Computed values

## oxygen vacancy (V_O) close to the interface of indium-terminated InAs(001) with Al2O3, 3.2 Å into the amorphous Al2O3 from interface 2, the lower cation-terminated (001) face of InAs against Al2O3, at a site bonded to 3 Al
HISS results
remark: one site in one model; one charge is only metastable; a nearby site is lower; a lower state of another sort isn't counted; the same calculation in HSE06 missed its lab check
Fermi level position above the InAs VBM where the stable charge state changes between +1 and 0: 1.02 eV

## magnesium aluminum oxide spinel, Pd interstitial defect (Pd_i)
DD-RSH-CAM results
remark: a further charge may be stable; a lower state may be missing; the guest may have taken a host atom's site; this method missed its lab check
maximum stable charge state: 4 e

## non-crystalline In–Ga–Zn oxide with [In]:[Ga]:[Zn] = 3:2:1, Zn atom (bonded to 4 O; 4.00 Å from the defect) at an O vacancy holding one H (charge +1; as H on metal; the missing O was bonded to 2 In, 1 Ga and 1 Zn; nearest metals Ga at 1.8 Å, Zn at 2.1 Å, In at 2.2 Å, In at 2.5 Å and In at 3.4 Å)
LAK on r2SCAN geometries results
remark: such values missed their lab check; a learned potential made the glass
QCC C_Q for Zn-67: 22.1 MHz

## gaseous Ta(NtBu)(NH2), name: amido(tert-butylimido)tantalum
ωB97M-V//ωB97X-D3(BJ) results
Ta 5d character of the added electron's orbital in the geometry-optimised anion: 80 %
Ta 6s character of the added electron's orbital in the geometry-optimised anion: 10 %
fraction of the relaxed anion's excess-electron orbital outside the occupied free-atom shells: 5 %

## pristine tungsten (110) substrate, Ru atom (bonded to 5 C, and to 2 W of the surface) of intact adsorbed tricarbonyl(1,3-cyclohexadiene)ruthenium, surface coverage 0.88 nm⁻²
PBEsol ΔSCF on r2SCAN+rVV10 geometries results
remark: not checked against measurements; partly dissociated, with a bond stretched by over 18%; less sure for a transition metal in a compound
core-level Ru 3d5/2 binding-energy shift (relative to Ru bonded to 7 C in gaseous Ru(chd)(CO)3, after adding the adsorbate-free surface's work function): -2.18 eV

## β-Si3N4(0001) with 6.0 NH2 and 6.0 NH per nm², band of the N-H stretch of hydrogen-bonded NH2 bonded to Si (the lower in wavenumber of 2 such; one mode per cell) at the reacting site after the step N-Hf(NH2)(NMe2)2* + NH3 → N-Hf(NH2)2(NMe2)* + HNMe2 (earlier: Hf(NMe2)4 binds at N-H and loses NMe2 as HNMe2, then NH3 replaces the grafted group's NMe2 with NH2, releasing HNMe2), 1.5 nm² cell
rev-vdW-DF2 results
remark: such values missed their lab check in r2SCAN+rVV10; the product may have lower forms
wave number (harmonic): 3248 cm⁻¹

## gaseous AlCl3(AsH3), name: (arsine)trichloroaluminium
binary-encounter-Bethe (BEB) theory on G0W0 levels//ωB97X-D3(BJ) results
remark: this method missed its lab check
peak total electron-impact ionisation cross-section: 18.1 Å²

## ML MoS2, one impact of a neutral 25 eV N atom, normal incidence, impact line 1.44 Å from one top S atom and 1.89 Å from another top S atom, slab at 0 K
RPBE molecular dynamics results
remark: not checked against measurements; one trajectory, not a mean
number of broken bonds remaining in the slab: 0.00

## O_i near the SiO2/Al0.25Ga0.75N interface, both polar faces of Al0.25Ga0.75N, 0.3 Å into the amorphous SiO2 from interface 2, the N face, (000-1), of Al0.25Ga0.75N against SiO2, bonded to 1 Ga + 1 O + 1 Si at charge +2, bonded to 1 Ga + 1 Si at charge -2, Fermi level at the VBM of Al0.25Ga0.75N, against O2 molecules
HISS results
remark: one site in one model; the defect moves or rebonds away from this site; not checked against measurements
ΔH_f (q = +2): 0.14 eV
ΔH_f (q = +1): 0.19 eV
ΔH_f (q = 0): 0.46 eV

## Ir(100): cyclo[CCH2CH2CCHCH2CHCH]* → cyclo[CCCH2CH2CCHCH2CH]* + H*
rev-vdW-DF2 results
remark: this method missed its lab check
forward barrier E_a,fwd, referenced to the adsorbed reactant: 0.17 eV

## amorphous In-Ga-Zn oxide (In:Ga:Zn = 2:3:1), O atom (bonded to 2 In and 2 Zn; 3.97 Å from the defect) at an O vacancy (charge 0; the missing O was bonded to 2 In, 1 Ga and 1 Zn; nearest metals In at 1.9 Å, Ga at 2.2 Å, Zn at 2.4 Å, In at 2.8 Å and Ga at 3.5 Å)
HSE06 on r2SCAN geometries results
remark: such values missed their lab check; a learned potential made the glass
¹⁷O quadrupolar coupling constant C_Q: 2.23 MHz

## amorphous oxide of Ga and Zn in the atomic ratio 2:1, O atom (bonded to 1 Ga and 3 Zn at 1.92 to 2.12 Å), defect-free, melt-quenched sample 5
LAK on r2SCAN geometries results
remark: such values missed their lab check; a learned potential made the glass
¹⁷O quadrupolar coupling constant C_Q: -1.32 MHz

## perovskite-phase LaLuO3, (111) film at 0% biaxial strain, space group Pnma, pseudocubic axes a ≤ b ≤ c, single domain at 0 K and fixed strain
r2SCAN+rVV10 with its own Born charges and ε∞ results
remark: not checked against measurements
static dielectric constant along a: 26.8
b-axis static dielectric constant: 26.8
c-axis static κ: 34.1

## wurtzite gallium(III) nitride, Sc-on-Ga substitution adjacent to a Mn-on-Ga substitution (Sc_Ga–Mn_Ga), q = +1, S = 3/2, approximate Cs symmetry
r2SCAN on HSE06 geometries results
net unpaired spin on all gallium atoms combined: 0.12 electrons
net unpaired spin on all manganese atoms combined: 2.85 electrons
net unpaired spin on all nitrogen atoms combined: 0.02 electrons
net unpaired spin on all scandium atoms combined: 0.01 electrons

## complexation equilibrium [Sc(H3SiO4)(H2O)5]²⁺ + H3SiO4⁻ ⇌ [Sc(H3SiO4)2(H2O)4]⁺ + H2O in water, ligand, in any protonation state: silicate
ωB97M-V/SMD//B3LYP-D4 with 12 explicit outer waters results
remark: this method missed its lab check; the method's mean absolute error on like measurements is 2.5 log units
log10 of the stability constant at 25 °C: 7.7
standard Gibbs free energy of reaction at 25 °C: -43.7 kJ/mol

## amorphous HfO2 on an amorphous InGaZnO4 substrate, O atom (bonded to 1 H at 1.00 Å and 2 Ga at 1.89 to 1.95 Å; bonded to the added H; 3.3 Å into the amorphous InGaZnO4 from the interface) at interstitial H (charge +1; 4.0 Å into the amorphous InGaZnO4 from the interface) in a stack
HSE06 ΔSCF results
remark: atoms' shifts narrowly missed their lab check; one small model of the interface
defect-induced shift in the O 1s binding energy of the same atom: 1.99 eV

## Zr solute at the (20-21)[1-210] symmetrical tilt grain boundary in hcp Ru, one segregated atom for every 0.72 nm² of boundary
DFT (PBEsol) results
remark: only its sign in r2SCAN was checked against measurements
solute-induced change in the work of separation per solute atom in the Rice-Wang model, lowest-energy site on either fracture surface (negative = embrittling): -0.77 eV

## a single B adatom on Os(0001)
RPBE results
remark: the same calculation in r2SCAN+rVV10 missed its lab check on barriers
hopping barrier along the easiest diffusion direction: 0.590 eV

## amorphous In-Ga oxide (In:Ga = 1:1), In atom (with a share of the trapped electrons; neighbours O at 2.09, 2.22, 2.30 and 2.34 Å; nearest metal In at 2.80 Å; 4.23 Å from the defect) at interstitial H (charge -1; as a hydroxyl; nearest metals In at 2.5 Å, In at 2.5 Å, In at 2.6 Å, In at 2.8 Å and Ga at 3.0 Å)
r2SCAN ΔSCF results
remark: not checked against measurements; a learned potential made the glass; metals trap two of the electrons, and in HSE06 such forms are almost never as stable as charge +1; includes a lasting rearrangement of the glass; without the cell's charged background, about 0.2 eV higher per unit of positive charge
In 3d binding energy relative to the average for indium in the defect-free film: 0.03 eV

## gas-phase ion-pair formation e⁻ + TiCl3(NMe2) → TiCl3⁻ + NMe2⁺ (rearranged) + e⁻
r2SCAN-D4//ωB97X-D3(BJ) results
remark: not checked against measurements
0 K thermochemical limit for the reaction: 7.34 eV

## pristine Al(111) slab, band of the umbrella of CH3 bonded to Si (3 modes per cell) at the reacting site after the step SiMe3(NMe2) → SiMe3* + NMe2*, cell area 1.1 nm²
r2SCAN+rVV10 results
remark: such values missed their lab check in r2SCAN+rVV10; the product may have lower forms
harmonic frequency ω of the band's lowest-frequency mode: 1237 cm⁻¹
harmonic wavenumber of the highest mode in the band: 1250 cm⁻¹

## non-crystalline In–Ga–Zn oxide with [In]:[Ga]:[Zn] = 1:3:6, 13 O atoms (those within 4 Å of the defect) at an O vacancy holding one H (charge +1; as H on metal; the missing O was bonded to 3 In and 1 Zn; nearest metals In at 2.2 Å, In at 2.5 Å, Zn at 2.5 Å, In at 2.5 Å and In at 3.0 Å)
r2SCAN meta-GGA results
remark: not checked against measurements; a learned potential made the glass; without the cell's charged background, about 0.2 eV higher per unit of positive charge
average initial-state O 1s core-level binding energy shift relative to the same atoms in the defect-free structure: 0.13 eV

## antiparallel (AP) GaSe-type InTe bilayer, stacked AbbA BaaB from bottom to top, stacking notation starts at the bottom, capitals mark anions
r2SCAN+rVV10 results
remark: not checked against measurements
valence-band maximum (VBM) energy referenced to the upper vacuum level, at a fraction 0.12 of the path from Γ to K: -5.336 eV
layer 1 contribution to the VBM (layers counted from the bottom): 50 %
layer 2 contribution to the VBM (layers counted from the bottom): 50 %
conduction band edge at M with respect to the vacuum level above the slab: -3.994 eV
projected weight of the lowest-energy conduction band state on layer 1 from the bottom: 50 %
projected weight of the lowest-energy conduction band state on layer 2 from the bottom: 50 %

## chlorine incorporated in place of oxygen in an amorphous Ga-Zn-O network (Ga-to-Zn ratio of 1 to 1), on a host O site, original nearest neighbours Ga (1.92 Å), Ga (1.96 Å), Zn (2.00 Å) and Zn (2.21 Å)
HSE06 (relaxed in HSE06) results
remark: a learned potential made the glass; not checked against measurements; one site in one model
Fermi level, counted upwards from the conduction band minimum, at which the ion takes two electrons and parts into a neutral O vacancy and a distant ion (charge +1): 0.69 eV

## amorphous oxide of In and Zn in the atomic ratio 1:2, In atom (bonded to 5 O; 3.13 Å from the defect) at interstitial H (charge -1; as a hydroxyl; nearest metals Zn at 2.4 Å, Zn at 2.5 Å, Zn at 2.5 Å, Zn at 2.5 Å and In at 3.1 Å)
r2SCAN meta-GGA results
remark: not checked against measurements; a learned potential made the glass; it may ionize in a larger cell; metals trap two of the electrons, and in HSE06 such forms are almost never as stable as charge +1; includes a lasting rearrangement of the glass; without the cell's charged background, about 0.2 eV higher per unit of positive charge; with the core hole its sign may differ
In 1s binding energy shift in the initial-state approximation, relative to the In mean in the pristine film: 0.08 eV
initial-state ΔBE(In 1s) vs. the same atom without the defect: 0.06 eV

## hydroxylated bixbyite In2O3(111), with 3.4 bridging OH per nm², reaction O-H* + InEt2(hmds) → O-InEt2* + SiMe3(NHSiMe3) (first ligand exchange; hmds = bis(trimethylsilyl)amido), 1.78 nm² cell
rev-vdW-DF2//r2SCAN+rVV10 results
remark: not checked against measurements
E_ads before reaction (negative = bound): -1.58 eV
ΔE_rxn from the separated reactants to the separated products: -0.14 eV
E(separated products, best site found) − E(separated reactants): -1.26 eV
E(adsorbed products) − E(separated reactants), before desorption: -1.62 eV
E_des (product): 1.48 eV

## thermal ALD of NiSi with a Ni(CO)4 half-cycle followed by a SiH3Cl half-cycle on Ni/Si-terminated NiSi(010), axis setting b < a < c, doses: 10 Pa for 2 s then 100 Pa for 10 s, with 5 s purges
a mean-field microkinetic model on optB88-vdW//rev-vdW-DF2 (worse than guessing on published processes) results
remark: this model missed its lab check; growth from the precursor alone may be false; the model has no sink for the precursor's carbon, so any that stays limits growth; saturation is unsure, as dense layers rebuild the surface; unlimited, CVD-like growth from an endless supply of gas, with solid C favoured; the amount may depend on the film's assumed reach
net Ni GPC at 100 °C: 36 atoms/nm²
net Si GPC at 100 °C: 46 atoms/nm²

## CH4* → CH3* + H* on D0₂₃-ZrAl3(110), Al-terminated
harmonic transition-state theory on r2SCAN+rVV10//rev-vdW-DF2 results
remark: the same calculation in rev-vdW-DF2 missed its lab check on barriers
log10(k_f/s⁻¹) at 200 °C: -2.7
log10(k_f/s⁻¹) at 300 °C: -0.4
log10(k_f/s⁻¹) at 400 °C: 1.3
log₁₀(k_−1/s⁻¹), reverse step, per site with θ = 1 for each reacting adsorbate, T = 300 °C: 1.8
log10 γ at 300 °C, γ = reaction probability per gas-surface collision: -11.8

## zinc-blende indium(III) arsenide, P-on-In substitution (P_In), charge state +2
PBEsol (partly with r2SCAN force constants) + T-matrix results
remark: not checked against measurements; the defect's scattering is probably a little low; a charged defect's resonance can depend on the cell's size; the host's gap nearly or wholly closes in this functional
frequency of the lowest phonon-scattering resonance, sharp or broad, determined from scattering phase shifts: 1.4 THz

## insertion reaction SiHCl3 + GeH2 → GeH3SiCl3 in the gas phase
CCSD(T)//ωB97X-D3(BJ) results
remark: the same calculation in ωB97M-V missed its lab check on activation energies; a lower saddle may exist; its basis overbinds saddles with such heavy atoms, so the barrier is probably too low
ΔH‡(298 K) relative to separated reactants on the singlet surface: -12.4 kJ/mol

## a 4-atom Mg cluster on α-cristobalite SiO2(101) with 2.4 OSiMe3 and 2.4 OH per nm², lowest form found, unreacted with the surface
rev-vdW-DF2 results
remark: the same calculation in r2SCAN+rVV10 missed its lab check; an atom lies within the surface; includes the cost of raising sunken adatoms to the surface
E_b/n relative to isolated adatoms (positive = attractive): 0.19 eV

## near-interfacial Cu_Si defect with H incorporated in SiO2-on-Si(001), z = 3.6 Å into Si, with z = 0 at interface 1
HSE06 hybrid DFT results
remark: one site in one model; this method missed its lab check
isotropic HFCC (63Cu) of the atom with the largest spin population, charge state -1: -46.4 MHz